an extra Ni atom in amorphous La2Hf2O7, charge +2, mean over cells' lowest sites by r²SCAN (remark: a learned potential made the glass) → Bader charge on the Ni atom 1.18 e, net spin moment 2 μB
cobalt disilicide (CoSi2) in Fm-3m, added Ni atom, having replaced one Co by kick-out, that Co pushed off its site by r²SCAN → Bader charge on Ni -1.14 e, atomic magnetic moment of nickel 0 μB, trace of the relaxation volume tensor 3.4 Å^3, closest Ni-Si contact 2.32 Å
niobium trialuminide (NbAl3) in I4/mmm, vacancy-assisted Ni migration, Al-site substitutional–vacancy pair, vacancy also on the Al site by r²SCAN → net Bader charge of the Ni atom in the transition state -1.05 e, magnetic moment of Ni at the transition state 0.82 μB, defect relaxation volume in the saddle-point configuration -2.2 Å^3, d_min(Ni-Al) at the TS 2.37 Å, d_min(Ni-Nb) at the TS 2.57 Å
amorphous Al2SiO5 with one added Ni atom, defect charge -1, energetically preferred site of each cell, arithmetic mean over cells by r²SCAN (remark: a learned potential made the glass) → Bader charge on the Ni atom 0.15 e, net spin moment 1 μB
amorphous Y2Si2O7 with one added Ni atom, defect charge -1, energetically preferred site of each cell, arithmetic mean over cells by r²SCAN (remark: a learned potential made the glass) → Bader charge on the Ni atom 0.18 e, net spin moment 1 μB
amorphous SrTiO3 with one added Ni atom, defect charge +2, energetically preferred site of each cell, arithmetic mean over cells by r²SCAN (remark: a learned potential made the glass) → Bader charge on the Ni atom 1.19 e, net spin moment 2 μB
TiSi2 in Cmcm, Ni on Ti's site by r²SCAN → Bader charge on Ni -0.53 e, atomic magnetic moment of nickel 0 μB, trace of the relaxation volume tensor 0.5 Å^3, closest Ni-Si contact 2.17 Å